DFT (PBEsol) run on Sr2PdPtGe6 [Amm2] finished: density of states within about 0.2 eV of the Fermi level = 0.333 states/eV per atom
HSE12 run on Rh3PtAl4 [Pmmm], under 6 GPa finished: density of states within about 0.2 eV of the Fermi level = 0.161 states/eV per atom
DFT (PBEsol) run on Sn3Si2C3 [Fmm2], lattice parameters set to Ge3Si2C3 values finished: density of states within about 0.2 eV of the Fermi level = 0.110 states/eV per atom
r2SCAN+D3(BJ) run on Ti2SSe2Te [P3m1] finished: density of states within about 0.2 eV of the Fermi level = 0.325 states/eV per atom
HSEsol run on Pt5InP [P4/mmm] finished: density of states within about 0.2 eV of the Fermi level = 0.123 states/eV per atom
DFT (PBEsol) run on IrAg2CuAl4 [P3m1], +1.6% strain along [11-20], no Poisson relaxation finished: density of states within about 0.2 eV of the Fermi level = 0.239 states/eV per atom, energy relative to the unstrained cell = 2.560 meV/atom, uniaxial stress, positive in tension = 3.194 GPa
DFT (PBEsol) run on WPt2Al [P4/mmm] finished: density of states within about 0.2 eV of the Fermi level = 0.666 states/eV per atom, mean Fermi velocity = 4.327 10⁵ m/s, shear modulus (Hill average) = 99.36 GPa, Young's modulus (Hill average) = 264.3 GPa, elastic constant C11 = 475.5 GPa, elastic constant C12 = 98.89 GPa
SCAN run on NiPtGe [F-43m], lattice parameters set to PdPtGe values finished: density of states within about 0.2 eV of the Fermi level = 0.391 states/eV per atom, mean Fermi velocity = 6.659 10⁵ m/s, spin polarisation near the Fermi level = 26.26 %, largest spin moment on one atom = 0.425 μB
HSE06 hybrid DFT run on HfZrAsP [P-6m2] finished: density of states within about 0.2 eV of the Fermi level = 0.197 states/eV per atom
SCAN run on Ge3C [R3m], -1.5% uniaxial strain along [11-20] finished: density of states within about 0.2 eV of the Fermi level = 0.127 states/eV per atom
AM05 run on NbZrTa2N4 [Pmm2], lattice parameters set to HfZrTa2N4 values finished: density of states within about 0.2 eV of the Fermi level = 0.327 states/eV per atom
r2SCAN meta-GGA run on Co3ZnAl2 [P4/mmm] finished: density of states within about 0.2 eV of the Fermi level = 0.308 states/eV per atom
HSE06 hybrid DFT run on LaPt3Zn2 [P6/mmm] finished: density of states within about 0.2 eV of the Fermi level = 0.261 states/eV per atom
SCAN run on Si2Te [Cmcm], under 4 GPa finished: density of states within about 0.2 eV of the Fermi level = 0.147 states/eV per atom
r2SCAN meta-GGA run on BaZn3Al4 [P4/mmm] finished: density of states within about 0.2 eV of the Fermi level = 0.317 states/eV per atom
HSE06 hybrid DFT run on W3Mo [Ama2] (remark: doubtful) finished: density of states within about 0.2 eV of the Fermi level = 0.291 states/eV per atom